r²SCAN+rVV10 gives CuGaGeTe4 (space group I-4, no. 82) an elastic shear modulus of 24 GPa and a tensile modulus of 60 GPa.